Calculated properties

cubic TbAs (100) on a cubic V (100) substrate by r²SCAN+rVV10 -> ideal work of separation 2.65 J/m2, smallest cross-interface atomic separation 2.71 angstrom, work function difference (TbAs minus V) 0.19 eV
tetragonal WSi2 (001) on a tetragonal Nb3Si (100) substrate by r²SCAN+rVV10 -> ideal work of separation 4.11 J/m2, smallest cross-interface atomic separation 2.36 angstrom, work function difference (WSi2 minus Nb3Si) 0.94 eV
Ag (001)–Ti-terminated Ti2SC (0001) (211 MAX structure) interface by r²SCAN+rVV10 -> ideal work of separation 3.28 J/m2, W_ad (capped at 2γ_metal) 2.59 J/m2, wetting angle θ 0 °, interfacial spacing d 2.31 angstrom
tetragonal NbPd3 (112) on a rhombohedral CuAlO2 (11-20) substrate by r²SCAN+rVV10 (remark: this method failed a lab check: work of separation) -> ideal work of separation 1.80 J/m2
rhombohedral KLuS2 (10-14) on a tetragonal Ga2AsP (100) [zincblende (110)] substrate by r²SCAN+rVV10 -> ideal work of separation 0.69 J/m2, smallest cross-interface atomic separation 2.40 angstrom, interface dipole -1.34 eV
I4/mmm Pt2Si(112) on P4/nmm WO3(001) by r²SCAN+rVV10 (remark: this method failed a lab check: work of separation) -> ideal work of separation 0.64 J/m2
orthorhombic LaInO3 (110) on an orthorhombic SrZnO2 (001) substrate by r²SCAN+rVV10 -> ideal work of separation 1.68 J/m2, smallest cross-interface atomic separation 2.15 angstrom, interface dipole 0.20 eV
tetragonal HfH2 (101) on a tetragonal Mo2B (211) substrate by r²SCAN+rVV10 -> ideal work of separation 3.83 J/m2, smallest cross-interface atomic separation 1.86 angstrom, work function difference (HfH2 minus Mo2B) -1.02 eV
F-43m GaP(110) on I-42d AgGaS2(110) by r²SCAN+rVV10 -> work of separation W_sep 0.81 J/m2, min. cross-interface atomic distance 2.19 angstrom, interface dipole -0.18 eV
R-3m KErTe2(0001) on P63/mmc MoSe2(0001) by r²SCAN+rVV10 -> ideal work of separation 0.31 J/m2, smallest cross-interface atomic separation 3.27 angstrom, interface dipole -2.49 eV
CuZn (110)–B-terminated TaB2 (0001) (aluminium diboride structure) interface by r²SCAN+rVV10 -> ideal work of separation 2.58 J/m2, W_ad (capped at 2γ_metal) 2.58 J/m2, wetting angle θ 53 °, interfacial spacing d 1.92 angstrom
Pm-3m YZn(100) on Pnma SrHfO3(101) by r²SCAN+rVV10 (remark: this method failed a lab check: work of separation) -> ideal work of separation 1.87 J/m2